Calculated properties

* indium gallium zinc oxide (InGaZnO<sub>4</sub>) (P2/m), O<sub>i</sub>-Al<sub>Zn</sub>, Ga and Zn ordered in rows, charge -1, on the O site with 2 Ga at 1.89 to 1.90 Å and 2 Zn at 1.99 to 2.34 Å, atom: Zn with 6 O at 2.00 to 2.23 Å, 2.0 Å from the defect: r2SCAN ΔSCF (remark: such values missed their lab check, which had only other elements) change in zinc 2p binding energy from its perfect-crystal value -0.65 eV, Zn 2p BE shift due to initial-state effects, relative to the perfect lattice -0.80 eV, core-hole screening component of the zinc 2p XPS chemical shift vs. the defect-free crystal 0.15 eV
* Al<sub>2</sub>O<sub>3</sub> on InGa<sub>3</sub>Zn<sub>2</sub>O<sub>8</sub> (both amorphous), Zn atom (bonded to 3 O at 1.92 to 2.00 Å; 6.2 Å into the amorphous InGa3Zn2O8 from the interface) in a stack: r2SCAN ΔSCF on HSE06 geometries (remark: atoms' shifts narrowly missed their lab check; one small model of the interface) Zn 2p binding energy shift relative to the average inside the amorphous InGa<sub>3</sub>Zn<sub>2</sub>O<sub>8</sub> 0.72 eV
* amorphous indium-zinc oxide (1:3 In:Zn), Zn atom (neighbours O at 1.90, 1.93 and 2.11 Å; H at 1.55 Å; nearest metal Zn at 2.55 Å; 1.55 Å from the defect) at an O vacancy holding one H (charge -1; as H on metal; the missing O was bonded to 1 In and 3 Zn; nearest metals Zn at 1.5 Å, Zn at 2.0 Å, Zn at 2.1 Å, In at 2.1 Å and In at 3.5 Å): LAK ΔSCF on r2SCAN geometries (remark: not checked against measurements; a learned potential made the glass; it may ionize in a larger cell; metals trap two of the electrons, and in HSE06 such forms are almost never as stable as charge +1; without the cell's charged background, about 0.2 eV higher per unit of positive charge) Zn 2p chemical shift in binding energy, referenced to the average of all Zn sites in the defect-free film 0.22 eV
* amorphous In-Ga-Zn oxide (In:Ga:Zn = 1:1:2), Zn atom (neighbours O at 1.93, 1.94, 1.97 and 2.07 Å; nearest metal Zn at 2.87 Å; 2.25 Å from the defect) at interstitial H (charge +1; as a hydroxyl; nearest metals Zn at 2.2 Å, Zn at 2.5 Å, Zn at 2.5 Å, In at 2.7 Å and Zn at 3.1 Å): r2SCAN ΔSCF (remark: not checked against measurements; a learned potential made the glass; without the cell's charged background, about 0.2 eV higher per unit of positive charge) Zn 2p chemical shift in binding energy, referenced to the average of all Zn sites in the defect-free film -0.15 eV
* amorphous In-Ga-Zn oxide (In:Ga:Zn = 5:1:6), Zn atom (neighbours O at 1.87, 1.97 and 2.03 Å; H at 1.63 Å; nearest metal Zn at 2.60 Å; 1.63 Å from the defect) at an O vacancy holding one H (charge -1; as H on metal; the missing O was bonded to 2 In and 2 Zn; nearest metals Zn at 2.0 Å, Zn at 2.1 Å, In at 2.1 Å, In at 2.3 Å and In at 3.7 Å): HSE06 ΔSCF on r2SCAN geometries (remark: not checked against measurements; a learned potential made the glass; metals trap two of the electrons, and in HSE06 such forms are almost never as stable as charge +1; includes a lasting rearrangement of the glass; without the cell's charged background, about 0.2 eV higher per unit of positive charge) Zn 2p chemical shift in binding energy, referenced to the average of all Zn sites in the defect-free film 0.16 eV
* amorphous gallium-zinc oxide (1:1 Ga:Zn), metal atom (of those within 4 Å) whose 1s level changes most at an O vacancy (charge +2): r2SCAN ΔSCF (remark: not checked against measurements; a learned potential made the glass; without the cell's charged background, about 0.2 eV higher per unit of positive charge; some sites include a lasting rearrangement of the glass) Zn 2p XPS binding-energy shift from the element's average in the defect-free film (mean over 6 Zn-occupied sites) 0.46 eV, lowest shift in Zn 2p core-electron binding energy (ΔCEBE) among 6 zinc sites, measured from the zinc mean in the defect-free film 0.04 eV, highest Zn 2p core-level shift among 6 Zn sites, relative to the mean Zn 2p binding energy of the defect-free film 1.19 eV, mean Zn 2p core-level binding-energy shift over the 3 sites bonded to 3 O (relative to the Zn mean in the defect-free film) 0.81 eV, mean Zn 2p core-level binding-energy shift over the 3 sites bonded to 4 O (relative to the Zn mean in the defect-free film) 0.11 eV
* wurtzite ZnO (P63mc), S on O's site, charge 0, atom: Zn with 3 O at 1.96 to 1.97 Å and 1 S at 2.24 Å, 2.2 Å from the defect: PBEsol ΔSCF on r2SCAN geometries (remark: such values missed their lab check, which had only other elements) change in zinc 2p binding energy from its perfect-crystal value 0.14 eV
* amorphous In-Ga-Zn oxide (In:Ga:Zn = 1:3:6), Zn atom (neighbours O at 1.92, 1.96, 2.00 and 2.27 Å; nearest metal Zn at 2.83 Å), defect-free, quenched sample 1: LAK ΔSCF on r2SCAN geometries (remark: not checked against measurements; a learned potential made the glass) Zn 2p chemical shift in binding energy, referenced to the average of all Zn sites in the defect-free film 0.63 eV
* amorphous indium-zinc oxide (1:5 In:Zn), Zn atom (neighbours O at 2.03, 2.06, 2.14 and 2.16 Å; H at 1.64 Å; nearest metal Zn at 2.62 Å; 1.64 Å from the defect) at interstitial H (charge -1; as H on metal; nearest metals Zn at 1.6 Å, Zn at 1.7 Å, Zn at 2.7 Å, Zn at 2.7 Å and Zn at 2.8 Å): HSE06 ΔSCF on r2SCAN geometries (remark: not checked against measurements; a learned potential made the glass; usually not the lowest form at this charge; without the cell's charged background, about 0.2 eV higher per unit of positive charge) Zn 2p chemical shift in binding energy, referenced to the average of all Zn sites in the defect-free film 0.18 eV
* amorphous Ga-Zn oxide (Ga:Zn = 1:5), Zn atom (with a share of the trapped electrons; neighbours O at 1.97, 1.97 and 2.01 Å; nearest metal Zn at 2.51 Å; 5.08 Å from the defect) at an O vacancy holding one H (charge -1; as H on metal; the missing O was bonded to 4 Zn; nearest metals Zn at 1.8 Å, Zn at 1.8 Å, Zn at 2.2 Å, Zn at 2.7 Å and Zn at 3.3 Å): HSE06 ΔSCF on r2SCAN geometries (remark: not checked against measurements; a learned potential made the glass; metals trap two of the electrons, and in HSE06 such forms are almost never as stable as charge +1; without the cell's charged background, about 0.2 eV higher per unit of positive charge) Zn 2p chemical shift in binding energy, referenced to the average of all Zn sites in the defect-free film -0.61 eV
* amorphous oxide with a metal composition of In:Ga:Zn = 4:2:3, Zn atom (neighbours O at 1.84, 1.91, 2.02 and 2.18 Å; nearest metal In at 2.98 Å; 3.22 Å from the defect) at interstitial H (charge +1; as a hydroxyl; nearest metals In at 2.7 Å, Ga at 2.7 Å, In at 2.8 Å, In at 2.8 Å and Ga at 3.2 Å): HSE06 ΔSCF on r2SCAN geometries (remark: not checked against measurements; a learned potential made the glass; without the cell's charged background, about 0.2 eV higher per unit of positive charge) Zn 2p chemical shift in binding energy, referenced to the average of all Zn sites in the defect-free film 0.43 eV
* amorphous oxide with a metal composition of In:Ga:Zn = 1:2:1, Zn atom (neighbours O at 2.06, 2.10, 2.12 and 2.41 Å; H at 1.55 Å; nearest metal In at 2.88 Å; 1.55 Å from the defect) at interstitial H (charge -1; as H on metal; nearest metals Zn at 1.5 Å, Ga at 2.1 Å, In at 3.3 Å, Zn at 3.4 Å and Ga at 3.5 Å): LAK ΔSCF on r2SCAN geometries (remark: not checked against measurements; a learned potential made the glass; usually not the lowest form at this charge; includes a lasting rearrangement of the glass; without the cell's charged background, about 0.2 eV higher per unit of positive charge) Zn 2p chemical shift in binding energy, referenced to the average of all Zn sites in the defect-free film 0.25 eV
* amorphous oxide with a metal composition of In:Ga:Zn = 3:1:2, Zn atom (with a share of the trapped electrons; neighbours O at 1.98, 1.99 and 2.04 Å; nearest metal Ga at 2.42 Å; 2.37 Å from the defect) at interstitial H (charge -1; as a hydroxyl; nearest metals Zn at 2.4 Å, Zn at 2.4 Å, Zn at 2.5 Å, In at 2.8 Å and In at 2.9 Å): LAK ΔSCF on r2SCAN geometries (remark: not checked against measurements; a learned potential made the glass; metals trap two of the electrons, and in HSE06 such forms are almost never as stable as charge +1; without the cell's charged background, about 0.2 eV higher per unit of positive charge) Zn 2p chemical shift in binding energy, referenced to the average of all Zn sites in the defect-free film -0.21 eV
* amorphous oxide with a metal composition of In:Ga:Zn = 2:1:1, Zn atom (neighbours O at 1.83, 1.87, 1.96 and 2.31 Å; nearest metal Zn at 2.80 Å; 2.4 Å from the defect) at interstitial H (charge +1; as a hydroxyl; nearest metals Zn at 2.4 Å, Ga at 2.5 Å, In at 2.7 Å, Zn at 2.8 Å and Ga at 3.1 Å): HSE06 ΔSCF on r2SCAN geometries (remark: not checked against measurements; a learned potential made the glass; without the cell's charged background, about 0.2 eV higher per unit of positive charge) Zn 2p chemical shift in binding energy, referenced to the average of all Zn sites in the defect-free film 0.21 eV
* amorphous In-Zn oxide (In:Zn = 1:1), Zn atom (neighbours O at 1.93, 1.96, 2.00 and 2.01 Å; nearest metal Zn at 2.79 Å; 2.26 Å from the defect) at an O vacancy (charge +2; the missing O was bonded to 1 In and 3 Zn; nearest metals Zn at 2.3 Å, Zn at 2.3 Å, Zn at 2.5 Å, In at 2.5 Å and Zn at 3.0 Å): LAK ΔSCF on r2SCAN geometries (remark: not checked against measurements; a learned potential made the glass; without the cell's charged background, about 0.2 eV higher per unit of positive charge) Zn 2p chemical shift in binding energy, referenced to the average of all Zn sites in the defect-free film 0.31 eV
* amorphous In-Ga-Zn oxide (In:Ga:Zn = 2:2:1), Zn atom (with a share of the trapped electrons; neighbours O at 2.03, 2.10 and 2.18 Å; nearest metal Ga at 2.50 Å; 4.5 Å from the defect) at interstitial H (charge -1; as a hydroxyl; nearest metals Zn at 2.5 Å, In at 2.7 Å, In at 2.8 Å, Ga at 2.9 Å and Zn at 2.9 Å): LAK ΔSCF on r2SCAN geometries (remark: not checked against measurements; a learned potential made the glass; it may ionize in a larger cell; metals trap two of the electrons, and in HSE06 such forms are almost never as stable as charge +1; includes a lasting rearrangement of the glass; without the cell's charged background, about 0.2 eV higher per unit of positive charge) Zn 2p chemical shift in binding energy, referenced to the average of all Zn sites in the defect-free film -0.27 eV
* Al<sub>2</sub>O<sub>3</sub> on InGaZnO<sub>4</sub> (both amorphous), Zn atom (bonded to 3 O at 1.89 to 2.07 Å and 1 F at 2.09 Å; bonded to the added F; 1.8 Å into the amorphous InGaZnO4 from the interface) at an O vacancy with added F (charge +1; 2.3 Å into the amorphous InGaZnO4 from the interface) in a stack: r2SCAN ΔSCF on HSE06 geometries (remark: atoms' shifts narrowly missed their lab check; one small model of the interface) defect-induced shift in the Zn 2p binding energy of the same atom 0.62 eV